DFT results

formula  space group  system  theory  remark  result
HfNi2Si2  I4/mmm  +1.5% uniaxial strain along [100]  PBEsol  -  density of states within about 0.2 eV of the Fermi energy 0.506 states/eV per atom; strain-induced change in total energy 1.550 meV/atom; uniaxial stress (+ tensile, − compressive) 2.655 GPa
Fe$_{2}$Ni$_{3}$Pt  P4/mmm, #123  -2.4% isotropic strain within the (001) plane  TM  -  density of states within about 0.2 eV of the Fermi energy 0.899 states/eV per atom; spin polarisation near the Fermi level -51.31 %; largest local spin magnetic moment μ$_{spin}$ 2.687 μ_B
Fe$_{3}$Ir  Immm, #71  -  vdW-DF-C09  -  density of states within about 0.2 eV of the Fermi energy 0.798 states/eV per atom; Fermi-surface average of v$_{F}$ 3.392 10⁵ m/s; spin polarisation near the Fermi level 4.18 %; largest local spin magnetic moment μ$_{spin}$ 2.717 μ_B
Bi$_{2}$CoO$_{6}$Ru  C2/m, #12  -  PBEsol  -  density of states within about 0.2 eV of the Fermi energy 0.546 states/eV per atom; spin polarisation near the Fermi level 0.44 %; largest local spin magnetic moment μ$_{spin}$ 0.655 μ_B
GeMnMoV  F-43m, #216  -  PBEsol  not the ground state  density of states within about 0.2 eV of the Fermi energy 0.888 states/eV per atom; Fermi-surface average of v$_{F}$ 2.750 10⁵ m/s; spin polarisation near the Fermi level 0.00 %; largest local spin magnetic moment μ$_{spin}$ 0.658 μ_B
La$_{2}$O$_{6}$SrTa  R-3, #148  fixed SrLa$_{2}$RuO$_{6}$ cell  LAK  -  density of states within about 0.2 eV of the Fermi energy 0.466 states/eV per atom
AlNiTi  P6$_{3}$/mmc, #194  -  HSE06  -  density of states within about 0.2 eV of the Fermi energy 0.455 states/eV per atom
Al$_{2}$As$_{3}$In$_{3}$N$_{2}$  R3m, #160  -  BEEF-vdW  -  density of states within about 0.2 eV of the Fermi energy 0.076 states/eV per atom
Mn2Pt3Al  P4mm  -  r²SCAN  -  density of states within about 0.2 eV of the Fermi energy 0.527 states/eV per atom; spin polarisation near the Fermi level -9.79 %; largest local spin magnetic moment μ$_{spin}$ 3.959 μ_B
ordered Sr$_{0.5}$Ca$_{0.5}$NiO$_{2}$  I4/mmm, #139  -  r²SCAN  -  density of states within about 0.2 eV of the Fermi energy 0.482 states/eV per atom; spin polarisation near the Fermi level -56.64 %; largest local spin magnetic moment μ$_{spin}$ 0.754 μ_B
AuCaSc  P-62m, #189  -  LDA  -  density of states within about 0.2 eV of the Fermi energy 1.135 states/eV per atom
EuCo4P3  P4/mmm  in the EuCu4P3 lattice  optPBE-vdW  -  density of states within about 0.2 eV of the Fermi energy 1.121 states/eV per atom; spin polarisation near the Fermi level 49.00 %; largest local spin magnetic moment μ$_{spin}$ 6.466 μ_B
MnP-type PdSi  Pnma  +1.5% uniaxial strain along [010]  optB88-vdW  -  density of states within about 0.2 eV of the Fermi energy 0.236 states/eV per atom
Al$_{4}$Ir$_{2}$Rh  R-3m, #166  -  r²SCAN  -  density of states within about 0.2 eV of the Fermi energy 0.404 states/eV per atom
Ir$_{2}$Mo$_{5}$Ti  P-4m2, #115  +1.5% uniaxial strain parallel to [100]  PBEsol  -  density of states within about 0.2 eV of the Fermi energy 1.032 states/eV per atom; strain-induced change in total energy 4.338 meV/atom; uniaxial stress (+ tensile, − compressive) 6.337 GPa
GaIn4AsSb4  R3m  -  OFR2  -  density of states within about 0.2 eV of the Fermi energy 0.069 states/eV per atom
Cl$_{6}$LiTiTl$_{2}$  P-3m1, #164  -  optB88-vdW  -  density of states within about 0.2 eV of the Fermi energy 0.557 states/eV per atom; spin polarisation near the Fermi level 99.99 %; largest local spin magnetic moment μ$_{spin}$ 0.870 μ_B
Ge  Im-3m  -  SCAN+rVV10  -  density of states within about 0.2 eV of the Fermi energy 0.471 states/eV per atom; Fermi-surface average of v$_{F}$ 16.49 10⁵ m/s
Rh3Co4Ni  Pm  -  r²SCAN  -  density of states within about 0.2 eV of the Fermi energy 0.953 states/eV per atom; spin polarisation near the Fermi level -50.37 %; largest local spin magnetic moment μ$_{spin}$ 2.099 μ_B
Heusler AlCrNi$_{2}$  -  -  PBEsol  -  density of states within about 0.2 eV of the Fermi energy 0.870 states/eV per atom; Fermi-surface average of v$_{F}$ 2.296 10⁵ m/s; spin polarisation near the Fermi level 7.13 %; largest local spin magnetic moment μ$_{spin}$ 2.444 μ_B
IrPdTi$_{6}$  Pm-3, #200  -  v2-sregTM  -  density of states within about 0.2 eV of the Fermi energy 1.407 states/eV per atom
Ag$_{3}$NiRh$_{2}$  C2/m, #12  -  HSE06  -  density of states within about 0.2 eV of the Fermi energy 0.332 states/eV per atom; spin polarisation near the Fermi level -30.39 %; largest local spin magnetic moment μ$_{spin}$ 1.113 μ_B
Nb2C  P-3m1  +1.2% shear strain between [1-100] and [11-20]  PBEsol  -  density of states within about 0.2 eV of the Fermi energy 0.490 states/eV per atom; Fermi-surface average of v$_{F}$ 2.926 10⁵ m/s; strain-induced change in total energy 0.828 meV/atom; shearing stress 1.619 GPa
Fe3CoSi4  R3  +1.2% biaxial strain in the (0001) plane  OFR2  -  density of states within about 0.2 eV of the Fermi energy 0.619 states/eV per atom; spin polarisation near the Fermi level -38.42 %; largest local spin magnetic moment μ$_{spin}$ 0.944 μ_B